Simulation summary

P4/mmm FePt(100) on P6/mmm YGa2(11-20)
functional: r2SCAN+rVV10
W<sub>sep</sub>: 3.90 J m-2
minimum distance across the interface d<sub>min</sub>: 2.41 angstrom
contact potential difference Φ(FePt) − Φ(YGa<sub>2</sub>): 0.48 eV

P4/nmm LaOBr(001) grown on P4/nmm PbClF(001)
functional: r2SCAN+rVV10
W<sub>sep</sub>: 0.47 J m-2
minimum distance across the interface d<sub>min</sub>: 3.27 angstrom
interface dipole (ID): 0.03 eV

I4<sub>1</sub>/a AgTcO<sub>4</sub>(001) grown on 4H SiC(11-20)
functional: r2SCAN+rVV10
W<sub>sep</sub>: 2.41 J m-2
minimum distance across the interface d<sub>min</sub>: 1.64 angstrom
interface dipole (ID): -0.21 eV

P6<sub>3</sub>mc AlN(10-10) grown on F-43m ZnTe(100)
functional: r2SCAN+rVV10
W<sub>sep</sub>: 0.86 J m-2
minimum distance across the interface d<sub>min</sub>: 1.97 angstrom
interface dipole (ID): -0.32 eV

I4<sub>1</sub>/a NbO<sub>2</sub>(100) grown on P2<sub>1</sub>3 FeSi(110)
functional: r2SCAN+rVV10
W<sub>sep</sub>: 1.43 J m-2
minimum distance across the interface d<sub>min</sub>: 1.69 angstrom
interface dipole (ID): -1.53 eV

R-3m PtCoO<sub>2</sub>(01-12) grown on F-43m TiCoSb(110)
functional: r2SCAN+rVV10
remark: this method failed a lab check: work of separation
W<sub>sep</sub>: 2.46 J m-2

Cu(001)/VSi<sub>2</sub>(11−21) interface
functional: r2SCAN+rVV10
W<sub>sep</sub>: 3.13 J m-2
work of adhesion W<sub>ad</sub> (at most 2γ_metal): 3.13 J m-2
contact angle: 57 degrees
separation between the metal and substrate slabs: 1.75 angstrom

R-3 Pd<sub>20</sub>Te<sub>7</sub>(01-12) grown on Fd-3m Ge(100)
functional: r2SCAN+rVV10
remark: this method failed a lab check: work of separation
W<sub>sep</sub>: 1.97 J m-2

P-4m2 AlInP<sub>2</sub>(100) [zincblende (110)] grown on I-42d CdGeAs<sub>2</sub>(100)
functional: r2SCAN+rVV10
W<sub>sep</sub>: 0.90 J m-2
minimum distance across the interface d<sub>min</sub>: 2.33 angstrom
interface dipole (ID): 0.77 eV

Pnma LaGaO<sub>3</sub>(100) grown on Pm-3m SrTiO<sub>3</sub>(110)
functional: r2SCAN+rVV10
W<sub>sep</sub>: 3.07 J m-2
closest atomic contact across the interface: 1.95 angstrom
interfacial dipole step Δ<sub>dip</sub>: 0.05 eV

C2/m Ga<sub>2</sub>O<sub>3</sub>(100) grown on R-3m SrNiF<sub>6</sub>(11-20)
functional: r2SCAN+rVV10
W<sub>sep</sub>: 0.40 J m-2
minimum distance across the interface d<sub>min</sub>: 2.18 angstrom
interface dipole (ID): -0.38 eV

R-3m LiPb(10-11) grown on P-3m1 PtSe<sub>2</sub>(0001)
functional: r2SCAN+rVV10
W<sub>sep</sub>: 0.94 J m-2
minimum distance across the interface d<sub>min</sub>: 2.49 angstrom
contact potential difference Φ(LiPb) − Φ(PtSe<sub>2</sub>): -2.21 eV

P63/mmc BN(0001) on Cmce P(010)
functional: r2SCAN+rVV10
W<sub>sep</sub>: 0.36 J m-2
minimum distance across the interface d<sub>min</sub>: 3.43 angstrom
interface dipole (ID): -0.23 eV

Fm-3m VN(100) grown on I4/mcm Ta<sub>2</sub>B(001)
functional: r2SCAN+rVV10
W<sub>sep</sub>: 4.17 J m-2
minimum distance across the interface d<sub>min</sub>: 2.10 angstrom
contact potential difference Φ(VN) − Φ(Ta<sub>2</sub>B): -1.23 eV

Mo(110)/SnO2-terminated BaSnO<sub>3</sub>(001) interface
functional: r2SCAN+rVV10
remark: this method failed its lab check
W<sub>sep</sub>: 2.55 J m-2
work of adhesion W<sub>ad</sub> (at most 2γ_metal): 2.55 J m-2
contact angle: 104 degrees

Fm-3m ZrC(100) grown on R3m InSe(0001)
functional: r2SCAN+rVV10
remark: this method failed a lab check: work of separation
W<sub>sep</sub>: 0.56 J m-2

C2/m Al<sub>2</sub>O<sub>3</sub>(100) grown on I-42d CuAlTe<sub>2</sub>(103)
functional: r2SCAN+rVV10
W<sub>sep</sub>: 0.35 J m-2
minimum distance across the interface d<sub>min</sub>: 1.87 angstrom
interface dipole (ID): -1.07 eV

Fddd TiSi<sub>2</sub>(010) grown on Pm-3m ScPd<sub>3</sub>(111)
functional: r2SCAN+rVV10
W<sub>sep</sub>: 3.50 J m-2
minimum distance across the interface d<sub>min</sub>: 2.31 angstrom
contact potential difference Φ(TiSi<sub>2</sub>) − Φ(ScPd<sub>3</sub>): 0.08 eV

P4<sub>2</sub>/mnm RuO<sub>2</sub>(101) grown on P6<sub>3</sub>/mmc Zn(0001)
functional: r2SCAN+rVV10
W<sub>sep</sub>: 1.36 J m-2
minimum distance across the interface d<sub>min</sub>: 1.98 angstrom
contact potential difference Φ(RuO<sub>2</sub>) − Φ(Zn): 1.03 eV

Ia-3 AgSbF<sub>6</sub>(100) grown on P2<sub>1</sub>3 FeSi(100)
functional: r2SCAN+rVV10
W<sub>sep</sub>: 1.00 J m-2
minimum distance across the interface d<sub>min</sub>: 2.10 angstrom
interface dipole (ID): 0.76 eV

Pm-3m ThTe(100) grown on Cm InGa<sub>3</sub>N<sub>4</sub>(010) [wurtzite (11-20)]
functional: r2SCAN+rVV10
remark: this method failed a lab check: work of separation
W<sub>sep</sub>: 3.98 J m-2

Fm-3m SrS(100) grown on P-3m1 Cs<sub>2</sub>PtC<sub>2</sub>(10-10)
functional: r2SCAN+rVV10
W<sub>sep</sub>: 0.19 J m-2
minimum distance across the interface d<sub>min</sub>: 3.53 angstrom
interface dipole (ID): 0.35 eV

P-6m2 NbN(10-10) on Pm-3m NbRh3(100)
functional: r2SCAN+rVV10
W<sub>sep</sub>: 3.42 J m-2
minimum distance across the interface d<sub>min</sub>: 2.03 angstrom
contact potential difference Φ(NbN) − Φ(NbRh<sub>3</sub>): 0.77 eV

Fm-3m Th(110) grown on Pm-3m NiAl(110)
functional: r2SCAN+rVV10
W<sub>sep</sub>: 2.41 J m-2
minimum distance across the interface d<sub>min</sub>: 2.69 angstrom
contact potential difference Φ(Th) − Φ(NiAl): -1.76 eV

R-3m Ba<sub>3</sub>As<sub>2</sub>O<sub>8</sub>(0001) grown on Pn-3m Cu<sub>2</sub>O(111)
functional: r2SCAN+rVV10
W<sub>sep</sub>: 0.97 J m-2
minimum distance across the interface d<sub>min</sub>: 1.92 angstrom
interface dipole (ID): -2.59 eV

Pm-3m FeCo(110) grown on P6<sub>3</sub>mc CdS(10-10)
functional: r2SCAN+rVV10
remark: this method failed a lab check: work of separation
W<sub>sep</sub>: 1.63 J m-2

Fm-3m Pd(110) grown on Pnma Bi<sub>2</sub>S<sub>3</sub>(100)
functional: r2SCAN+rVV10
remark: this method failed a lab check: work of separation
W<sub>sep</sub>: 2.01 J m-2

two-layer RhTeCl
functional: r2SCAN+rVV10
work of separation W<sub>sep</sub>: 0.293 J m-2
interlayer shear force constant per unit area: 20.6 GPa/nm
interlayer gap between outermost atomic planes: 3.055 angstrom

Pm-3m NiAl(110) grown on F-43m GaSb(110)
functional: r2SCAN+rVV10
remark: this method failed a lab check: work of separation
W<sub>sep</sub>: 1.39 J m-2

P21 HfZrO4(001) [ferroelectric hafnia (100)] on Cmc21 Si2N2O(110)
functional: r2SCAN+rVV10
W<sub>sep</sub>: 2.82 J m-2
minimum distance across the interface d<sub>min</sub>: 1.66 angstrom
interface dipole (ID): -0.56 eV

P6<sub>3</sub>/mmc Co(0001) grown on F-43m CdS(110)
functional: r2SCAN+rVV10
remark: this method failed a lab check: work of separation
W<sub>sep</sub>: 1.55 J m-2

F-43m BP(111)B grown on P6<sub>3</sub>/mmc LiO(0001)
functional: r2SCAN+rVV10
W<sub>sep</sub>: 2.82 J m-2
minimum distance across the interface d<sub>min</sub>: 1.30 angstrom
interface dipole (ID): 1.75 eV